Computed values

crystal	case	functional	remark	result
subsurface F interstitial in TiSi(210) (Si/Ti termination)	axes b < c < a, the most weakly bound atom of an adsorbed layer of 10.3 F atoms/nm² (10 per cell), with the others left on the surface, most stable site up to 2.15 Å deep	RPBE on rescaled rev-vdW-DF2 geometries	the same calculation in rev-vdW-DF2 missed its lab check on pure metals; metastable, as a structure with a displaced host atom lies over 1 eV lower; reference state: metastable, as a structure with a displaced host atom lies lower	relative energy vs. surface F 2.45 eV
hydroxylated (101) surface of α-cristobalite SiO<sub>2</sub> with 4.9 single silanol groups nm⁻²	etch step (*O)2(*S)SiF + HF(g) + NH3(g) → (*O)(*S)SiF2 + *OH + NH3(g) (HF breaking the Si-O back bond, with NH3 as the proton's relay; S in place of one of the site's O neighbours), surface unit cell of 1.63 nm²	HSE06-D3(BJ)//r2SCAN+rVV10	r2SCAN+rVV10 missed its lab check on barriers; a higher saddle may lie on the way; the product is barely a minimum; the saddle covers only a later part of the step; the saddle covers only part of the step	E<sub>a</sub>,rev (from the adsorbed products) 0.01 eV
outward diffusion of N at the Sc-terminated ScSi(010) surface	axes c < a < b, the most weakly bound atom of an adsorbed layer of 10.3 N atoms/nm² (6 per cell), with the others left on the surface, from its most stable site up to 2.15 Å deep to that on the surface	BEEF-vdW on rescaled rev-vdW-DF2 geometries	not checked against measurements	energy barrier for the entire pathway, neglecting zero-point vibrational energy 1.28 eV
self-trapped holes (a peroxide at charge +2) in amorphous In-Zn oxide (In:Zn = 5:1)	within a few Å of an O site at the valence band maximum, originally coordinated to four In atoms at 2.16, 2.16, 2.25 and 2.49 Å	DD-PBE0	a learned potential made the glass; not checked against measurements, and a related check on crystals missed; a single hole may be bound too weakly; one site in one model	(1+/2+) thermodynamic transition level below the conduction band edge 1.12 eV; (0/1+) thermodynamic transition level below the conduction band edge 1.63 eV; (1+/2+) thermodynamic transition level above the valence band edge 1.54 eV; (0/1+) thermodynamic transition level above the valence band edge 1.03 eV